At the GGA-PBE level, Ta3NbP4 in Pmm2 shows a N(E) within ~0.2 eV of E_F of 0.176 states/eV per atom.

At the GGA-PBE level, manganous oxide (MnO) in P4_2/mmc (remark: not the ground state) shows a N(E) within ~0.2 eV of E_F of 0.494 states/eV per atom, a Fermi velocity averaged over the Fermi surface of 2.789 10⁵ m/s, a spin polarization around the Fermi energy of -7.45 % and a maximum site-projected spin moment of 2.768 μB. In the lab, MnO (rock-salt, Fm-3m) shows an ordered moment of 4.7 μB (for Mn).

According to rev-vdW-DF2, GeGa2Te4 in R-3m (+1.5% uniaxial strain along [0001]) has a N(E) within ~0.2 eV of E_F of 0.398 states/eV per atom, a total energy per atom referenced to zero strain of 0.171 meV/atom and a uniaxial stress (tension positive) of 0.360 GPa.

At the GGA-PBEsol level, Pt2Co2GeSi3 in Pm shows a N(E) within ~0.2 eV of E_F of 0.238 states/eV per atom.

At the GGA-PBE level, WCu in R-3m (-0.75% equibiaxial strain in (0001)) shows a N(E) within ~0.2 eV of E_F of 0.593 states/eV per atom and a Fermi velocity averaged over the Fermi surface of 6.004 10⁵ m/s.

According to r2SCAN meta-GGA, Ta2NbN3 in P-6 (remark: doubtful) has a N(E) within ~0.2 eV of E_F of 0.094 states/eV per atom.

According to GGA-PBEsol, Hf3TiAlSi3 in Pm has a N(E) within ~0.2 eV of E_F of 0.415 states/eV per atom.

At the GGA-PBEsol level, YZrTaV in Pmm2 (at the lattice parameters of ScZrTaV) shows a N(E) within ~0.2 eV of E_F of 1.050 states/eV per atom and a Fermi velocity averaged over the Fermi surface of 3.269 10⁵ m/s.

At the GGA-PBE level, TiNbSi2 in Immm shows a N(E) within ~0.2 eV of E_F of 0.484 states/eV per atom and a Fermi velocity averaged over the Fermi surface of 5.264 10⁵ m/s.

At the r2SCAN meta-GGA level, NiSi in F-43m (at 12 GPa) shows a N(E) within ~0.2 eV of E_F of 0.425 states/eV per atom and a Fermi velocity averaged over the Fermi surface of 9.335 10⁵ m/s.

At the LDA+U level, NaFeNb2O6 in P4/mmm (P = 10 GPa) shows a N(E) within ~0.2 eV of E_F of 0.364 states/eV per atom, a spin polarization around the Fermi energy of -43.27 % and a maximum site-projected spin moment of 3.440 μB.

At the GGA-PBEsol level, rock-salt yttrium monoarsenide shows a N(E) within ~0.2 eV of E_F of 0.115 states/eV per atom, a G_VRH of 56.38 GPa, an E_Hill of 138.5 GPa, a second-order elastic constant C11 of 204.4 GPa, a second-order elastic constant C12 of 24.99 GPa and a second-order elastic constant C44 of 40.94 GPa.

According to GGA-PBE, MoRh in R-3m has a N(E) within ~0.2 eV of E_F of 0.943 states/eV per atom, a Fermi velocity averaged over the Fermi surface of 5.832 10⁵ m/s, a free-carrier plasma energy averaged over all directions of 8.119 eV, an intraband plasma energy for polarisation parallel to the basal plane of 8.626 eV, an ω_p ∥ c of 6.997 eV and a mean ρ_0 × λ over crystal directions of 5.104 10⁻¹⁶ Ω m².

According to DFT-LDA, Nb2CN in C2/m has a N(E) within ~0.2 eV of E_F of 0.351 states/eV per atom.

According to r2SCAN meta-GGA, L12 AuTi3 has a N(E) within ~0.2 eV of E_F of 1.466 states/eV per atom, a G_VRH of 23.19 GPa, an E_Hill of 66.03 GPa, a second-order elastic constant C11 of 180.7 GPa, a second-order elastic constant C12 of 125.7 GPa and a second-order elastic constant C44 of 20.68 GPa.

According to WC, Cu6GaSn in Pmm2 (+0.8% equibiaxial strain in (001)) (remark: doubtful: the k-mesh, or the interpolation on it, may be too coarse) has a N(E) within ~0.2 eV of E_F of 0.292 states/eV per atom.

At the r²SCAN+D4 level, In3B2P3Sb2 in R3m (P = 4 GPa) shows a N(E) within ~0.2 eV of E_F of 0.245 states/eV per atom.

At the DFT-LDA level, ordered PbGe0.5Sn0.5 in P3m1 shows a N(E) within ~0.2 eV of E_F of 0.406 states/eV per atom.

According to GGA-PBE, VReIr6 in P-6m2 (-0.75% biaxial strain in the (10-10) plane) has a N(E) within ~0.2 eV of E_F of 0.665 states/eV per atom, a total energy per atom referenced to zero strain of 3.657 meV/atom and a mean in-plane normal stress in the tension-positive convention of -5.508 GPa.

According to GGA-PBE, tin monotelluride (SnTe) in Fm-3m (at the lattice parameters of GeTe) (remark: doubtful) has a N(E) within ~0.2 eV of E_F of 0.046 states/eV per atom.

According to SCAN, ordered TiSi0.75Ge0.25 in P2/m has a N(E) within ~0.2 eV of E_F of 0.490 states/eV per atom.

According to r2SCAN meta-GGA, caesium (Cs) in Im-3m (+3% biaxial strain parallel to (111), zero out-of-plane strain) has a N(E) within ~0.2 eV of E_F of 1.163 states/eV per atom and a Fermi velocity averaged over the Fermi surface of 6.037 10⁵ m/s.

According to DFT-LDA, VTiCN in P4/mmm (under uniaxial strain of -2% in the [001] direction) has a N(E) within ~0.2 eV of E_F of 0.500 states/eV per atom, a Fermi velocity averaged over the Fermi surface of 5.184 10⁵ m/s and a uniaxial stress (tension positive) of -15.06 GPa.

At the optB88-vdW level, Li4BiH4 in I4/m shows a N(E) within ~0.2 eV of E_F of 0.204 states/eV per atom.